First-principles data

r2SCAN+rVV10 run on a 6-atom Cu cluster on α-cristobalite SiO2(101) with 4.9 Si-H per nm², lowest heaped or upright form finished: closest Cu···Cu contact within the cluster = 2.30 Å, shortest interatomic distance to H in the surface = 1.55 Å, net Bader charge of the cluster = 0.06 e, m_s of the cluster (Hirshfeld, net) = 0.0 μ_B, E_adh (vs. isolated cluster at its as-adsorbed geometry, positive if bound) = 2.37 eV
ωB97M-V//ωB97X-D3(BJ) run on dissociation of gaseous B(O)H⁺ into BO and H⁺ (remark: not checked against measurements) finished: energy of dissociation at 0 K = 5.21 eV
HSE06 on r2SCAN+rVV10 geometries run on Y-substituted wurtzite GaN (16.7% cation-site substitution), Ga40Y8N48 SQS (one configuration), (0001) film strained biaxially by -3%, homogeneous +P to -P or reverse switching through the layered hexagonal structure (remark: not checked against measurements) finished: polarisation switching barrier = 539.1 meV per formula unit
HSE06 on r2SCAN geometries run on amorphous In-Zn oxide (In:Zn = 1:1), Zn atom (bonded to 4 O; 2.42 Å from the defect) at an O vacancy holding one H (charge +1; as H on metal; the missing O was bonded to 1 In and 3 Zn; nearest metals Zn at 1.7 Å, In at 2.2 Å, Zn at 2.4 Å, Zn at 2.5 Å and In at 3.3 Å) (remark: such values missed their lab check; a learned potential made the glass) finished: QCC C_Q for Zn-67 = -16.1 MHz
RPBE on rescaled rev-vdW-DF2 geometries run on NiAl(110) slab with one As atom substituted at the Ni site 0.2 Å below its Al/Ni-terminated surface, As does not stay on-site when relaxed (remark: the same calculation in rev-vdW-DF2 missed its lab check on pure metals) finished: formation energy of substitutional As on the Ni site relative to AsH3(g) − 3/2 H2(g) and ferromagnetic Ni(s) = -0.13 eV, segregation energy relative to the equivalent site 4.2 Å below the surface (negative if this site is favored) = -2.38 eV
HSE06 on r2SCAN geometries run on amorphous gallium-zinc oxide (1:2 Ga:Zn), O atom (bonded to 2 Ga and 2 Zn; 3.31 Å from the defect) at an O vacancy (charge 0; the missing O was bonded to 1 Ga and 2 Zn; nearest metals Ga at 1.5 Å, Zn at 1.6 Å, Zn at 2.0 Å, Ga at 3.1 Å and Zn at 3.6 Å) (remark: such values missed their lab check; a learned potential made the glass) finished: oxygen-17 quadrupolar coupling C_Q = -2.78 MHz
HSE06 on r2SCAN+rVV10 geometries run on La impurity replacing Zr at the 180° DW on (010) in the polar o-phase (Pca2_1) of ZrO2, tetragonal mode preserved across the wall, polar layers in registry, charge state -1, defect at (0, 0, 0) in the nonpolar parent cell, one defect per 54 Å² of wall, wall motion with O remaining inside its cation tetrahedron (remark: not checked against measurements; the wall slides freely from some places; uncorrected for its images' field, which can attract the wall) finished: ΔE‡ of the domain-wall step through the defect, easier direction = 0.112 eV, E_a for the wall step through the defect, harder direction = 0.132 eV, ΔE_barrier for the DW to pass the defect, overall, easier direction = 0.267 eV, highest overall energy barrier for domain-wall motion past the defect in the harder direction = 0.357 eV
PBEsol run on β-Si3N4(0001) with NH2 and NH coverages of 6.0 and 6.0 nm⁻², band of the scissor of NH2 bonded to Mo (one mode per cell) at the reacting site after the step N-MoF5* + NH3 → N-MoF4(NH2)* + HF (earlier: MoF6 binds at N-H and loses F as HF; one surface proton had also moved), cell covering 1.5 square nanometres (remark: not checked against measurements; the product may have lower forms) finished: infrared band strength per cell for out-of-plane polarisation = 19 km/mol
transition-state theory on ωB97M-V//r2SCAN+rVV10 run on amorphous Al2O3 surface with an OH density of 7.2 nm⁻², reaction O-H* + MoO2Br2 → O-MoO2Br* + HBr, 1.11 nm² surface unit cell, gas-phase pressure of 10 Pa (remark: r2SCAN+rVV10 missed its lab check on sticking probabilities; includes a surface proton's move; one patch of a glass that a learned potential made; other bonds change too; the slab has a lower form) finished: Arrhenius E_a of the reaction from the adsorbed state at 250 °C = 0.74 eV, log10 of the first-order rate constant for reaction of the adsorbed species, in s⁻¹, at 250 °C = 6.2
B2GP-PLYP-D3(BJ)//ωB97X-D3(BJ) run on O-loss channel forming WBr3⁻ in DEA to gaseous WOBr3 (remark: not checked against measurements) finished: thermochemical threshold at 0 K = 5.41 eV
harmonic transition-state theory on r2SCAN+rVV10//rev-vdW-DF2 run on conversion of adsorbed C2H5 and adsorbed oxygen into adsorbed C2H4 and adsorbed OH on Ru(0001) (remark: the same calculation in rev-vdW-DF2 missed its lab check on barriers) finished: log10 of the forward rate constant in s⁻¹ at 200 °C, per site at unit coverages = 0.1, log10 of the forward rate constant in s⁻¹ at 300 °C, per site at unit coverages = 2.3, log10 of the forward rate constant in s⁻¹ at 400 °C, per site at unit coverages = 3.8, log10 of the reverse reaction rate per site in s⁻¹ at unit coverages and 300 °C = 4.3
RPBE on r2SCAN geometries run on IrO2 (space group P4_2/mnm), vacancy-mediated Ru diffusion, occupying the Ir lattice site, associated with a missing Ir atom (remark: not checked against measurements) finished: solute–vacancy binding enthalpy at 0 K (positive when the pair is bound) = 0.04 eV
PBEsol on r2SCAN+rVV10 geometries run on Pca2_1 Hf0.5Zr0.5O2 (001) slab in vacuum (6 cation layers), polar axis [001], Hf planes alternating with Zr planes, adsorbed Cl⁻ (positive face) and H⁺ (negative face), each at a coverage of 1 per 26 Å² (remark: not checked against measurements; rough, as the bare film leaves this phase) finished: adsorption energy ΔE_ads of HCl on the bare slab, normalized per pair of surface charges added (negative if stabilizing) = -1.470 eV
HSE06 run on ferroelectric orthorhombic HfO2, Ta on the Hf site, charge-state-specific ground-state geometry (remark: the supercell may bias an open shell's anisotropy; not checked against measurements) finished: strain derivative of the defect formation energy, dE_f/dε, for biaxial tension in the (001) plane, q = -1, E_F at the VBM = -13 meV/%, slope of defect formation energy vs. tensile strain, uniaxial stress along [100], charge -1, Fermi level at the valence band edge = 27 meV/%
transition-state theory on RPBE//r2SCAN+rVV10 run on clean silicon (001) surface with a 2×1 reconstruction, reaction SiH2Cl2(g) → SiHCl2* + H* (dissociative adsorption; SiHCl2 goes to the C atom and H to the Si atom) at the two atoms of one dimer (bare Si and bare C), cell cross-section 2.36 nm² parallel to the surface (remark: r2SCAN+rVV10 missed its lab check on barriers) finished: log10 of the reaction rate per free site in s⁻¹ from the gas at 1 Torr and 400 °C = -2.1, log10 of the reaction rate per free site in s⁻¹ from the gas at 1 Torr and 600 °C = -1.3, log10 of the reaction rate per free site in s⁻¹ from the gas at 1 Torr and 800 °C = -0.7, log10 of the reaction rate per free site in s⁻¹ from the gas at 1 Torr and 1000 °C = -0.3
RPBE//rev-vdW-DF2 run on the reaction HCOOH* + Cl* → HCOO* + HCl* on Cu(111) finished: transition-state energy relative to the separately adsorbed reactants = 0.60 eV
ωB97M-V//ωB97X-D3(BJ) run on gas-phase dissociation SnCl(NMe2)⁻ → SnCl⁻ + NMe2 (remark: not checked against measurements) finished: energy of dissociation at 0 K = 2.30 eV
HSE06 run on normal Si-Si bond close to the Si(001)/SiO2 interface in model 3, Δz = 1.6 Å into Si from interface 1, bonded to 1 O, 3 Si (remark: one site in one model; one charge is only metastable; this method missed its lab check; includes rebonding) finished: vertical trap level E_T − E_V(Si) for charge +1 → 0 = 0.65 eV, lattice relaxation energy following the vertical +1 → 0 transition = 1.65 eV, mass-weighted displacement ΔQ between charge states +1 and 0 = 10.4 amu^½ Å
r2SCAN run on Cd-substituted wurtzite ZnO (8.33% cation-site substitution), fully relaxed, one Zn44Cd4O48 SQS, uniform switching through the layered hexagonal (P6_3/mmc) structure (remark: the same calculation in r2SCAN+rVV10 missed its lab check; real films switch at far lower fields) finished: E_c,int from the path's maximum slope, forward direction = 18.4 MV/cm, intrinsic E_c from the steepest slope of the path (backward) = 18.5 MV/cm
scalar-relativistic r2SCAN run on Cr–Ag pair (neutral atoms, isolated), lowest potential curve found, separated-atom asymptote set to zero (remark: not checked against measurements) finished: E_int at R = 1.2 Å = 53.97 eV, E_int at R = 1.3 Å = 35.53 eV, E_int at R = 1.4 Å = 22.82 eV, E_int at R = 1.5 Å = 14.61 eV, E_int at R = 1.6 Å = 9.229 eV, E_int at R = 1.8 Å = 3.213 eV
r2SCAN+rVV10 run on orthorhombic (Pca2_1) Hf0.5Zr0.5O2(001) ferroelectric capacitor with Mo(110) electrodes at zero bias, 8 cation planes thick, ordered alloy, bcc Mo strained to fit the film, abrupt single-domain model, polarization counted from cubic fluorite, with 1/2 O added and 1/2 H added for each outermost cation at its top interface, polarized away from the top interface, at the interface that the polarization points away from (remark: not checked against measurements) finished: distance between the film's outermost cation plane and the first electrode plane = 3.04 Å, buckling of the first electrode layer = 0.31 Å, areal charge density σ of the nearer electrode half from Bader analysis = 7.67 e/nm², avg. Bader charge, outermost film H = -0.47 e, avg. Bader charge, outermost film O = -1.21 e, maximum height of the film's H atoms above its outermost cation plane = 1.65 Å
r2SCAN-D4/SMD//B3LYP-D4 run on the aqueous cleavage of the Si-N bond of Si(NH2)2(OH)-NHSiH3 (a cluster model of silicon nitride) by NH2OH (by its O), 3 further explicit waters, etchant at 1 mol/L, associative path (remark: this method missed its lab check) finished: G_rel of the 4th TS (Si–N bond-breaking step, 25 °C, separated reactants as reference) = 29.6 kJ/mol, ΔG of the product complex vs. separated reactants (25 °C) = -34.0 kJ/mol
LAK on r2SCAN geometries run on InGaZnO4 (amorphous, quench rate = 3 K/ps), H on metal at an O vacancy holding one H (charge +1) (remark: such values missed their lab check, which had only other elements; a learned potential made the glass; some sites include a lasting rearrangement of the glass) finished: ²H C_Q magnitude (mean of 21 sites) = 0.059 MHz, minimum magnitude of the ²H quadrupolar coupling constant C_Q over 21 sites = 0.029 MHz, largest absolute ²H quadrupole coupling constant C_Q among 21 sites = 0.103 MHz, standard deviation (1σ) of the magnitude of the ²H quadrupolar coupling constant C_Q over 21 sites = 0.019 MHz, size of the quadrupole coupling C_Q of ²H (mean over the 5 sites where it's bonded to 1 Ga and 1 Zn) = 0.074 MHz, size of the quadrupole coupling C_Q of ²H (mean over the 3 sites where it's bonded to 2 In) = 0.058 MHz
rev-vdW-DF2 run on NiCl2 adsorption on Ni-terminated δ-Ni2Si(100), axes ordered b < a < c finished: d(Ni_ads–Si_surf), shortest = 2.28 Å, shortest Ni(adsorbate)–Ni(surface) bond length = 2.52 Å, d(Cl_ads–Ni_surf), shortest = 2.26 Å, r_max(Ni–Cl), adsorbate-internal bonds = 2.34 Å
harmonic transition-state theory on rev-vdW-DF2 run on reaction C2H2* → 2 CH* on Al-terminated γ-TiAl(110) (remark: this method missed its lab check on barriers) finished: log10 k_fwd (s⁻¹) at 200 °C = 10.6, log10 k_fwd (s⁻¹) at 300 °C = 11.1, log10 k_fwd (s⁻¹) at 400 °C = 11.5, log10 of the reverse reaction rate per site in s⁻¹ at unit coverages and 300 °C = 5.8, log10 of the reaction probability per incident gas molecule at 300 °C = 0.0
r2SCAN+rVV10 run on Br-covered Al(110) at a coverage of 4.4 Br atoms/nm², starting from the clean surface, simulation cell with a 0.90 nm² cross-section parallel to the surface finished: number of back bonds broken in the simulation cell = 0.0
r2SCAN+rVV10 run on supported Cu_2 cluster on a single layer of WSe2, lowest-energy 3D or upright configuration finished: closest Cu···Cu contact within the cluster = 2.22 Å, shortest interatomic distance to Se in the surface = 2.38 Å, net Bader charge of the cluster = 0.07 e, m_s of the cluster (Hirshfeld, net) = 0.0 μ_B, E_adh (vs. isolated cluster at its as-adsorbed geometry, positive if bound) = 1.44 eV
transition-state theory on rev-vdW-DF2//r2SCAN+rVV10 run on hydroxylated ZrO2(-111) in the monoclinic phase, with 4.5 bridging OH/nm², reaction O-H* + MoCl5 → O-MoCl4* + HCl at a full inhibitor layer of butylphosphonic acid (bound by BuPO3H2 + OH* → PC4H10O3* + H2O; 4.5 per nm²), less one molecule per cell,, 1.33 nm² surface unit cell, gas-phase pressure of 10 Pa (remark: not checked against measurements; a surface atom is drawn up, over an unknown barrier; an unconfirmed saddle; other bonds change too; the reference layer relaxed to a lower form; the separated products may be too high; with estimated vibrations) finished: log10(r_net / s⁻¹) per site at 250 °C, competing reactions neglected = -11.6, log10(r_net / s⁻¹) per site at 400 °C, competing reactions neglected = -9.1, log10(r_net / s⁻¹) per site at 550 °C, competing reactions neglected = -7.5
r2SCAN+rVV10 run on (100) silicon with a 2×1 dimer reconstruction and every dimer atom singly F-terminated, etch step (*Si)2(*SiF)SiF + MeOH(g) → (*Si)2(*SiF)Si(OCH3) + HF(g) (MeOH replacing F), computational cell spanning 1.18 nm² in the surface plane finished: ZPE correction to E_a (adsorbed state → TS) = -0.05 eV, zero-point energy difference, transition state minus isolated reactants = 0.01 eV, zero-point energy term in the adsorption energy of the pre-reaction complex = 0.05 eV, zero-point contribution to ΔE_rxn from separated reactants to separated products = -0.06 eV
r2SCAN on r2SCAN+rVV10 geometries run on bare (101) surface of anatase TiO2, surface Ti atom (bonded to 6 O; 1.4 Å below the surface's top heavy atom; one of 6 alike) finished: Q_Bader of Ti (ground state) = 2.30 e, Bader charge of Ti with the core hole (hole charge included) = 2.09 e
optB88-vdW on rev-vdW-DF2 geometries run on clean Mo(110), ordered monolayer of the alkyne C8H6 (R-C≡CH → RCC* + ½ H2, R = phenyl), surface density 3.58 molecules per nm², 1 in each cell (remark: this kind of calculation missed its lab check; such changes were mostly too negative; noisy by about 0.05 eV) finished: Φ_coated − Φ_uncoated = -0.70 eV
transition-state theory on HSE06-D3(BJ)//r2SCAN+rVV10 run on Cu2O(100) with 5.6 bridging OH per nm² (a model of copper's native oxide), reaction WCl5 → WCl4* + Cl* (with one of the surface's O pulled off it and onto the W, so that the unit has no bond to the surface), 1.43 nm² cell, gas at 10 Pa (remark: r2SCAN+rVV10 missed its lab check on sticking probabilities; a lower path may exist; a lower, reacted state exists; an electron probably moves on adsorption; includes a rearrangement of the surface; its electronic state is in doubt) finished: log10 of the first-order rate constant for reaction of the adsorbed species, in s⁻¹, at 250 °C = 9.4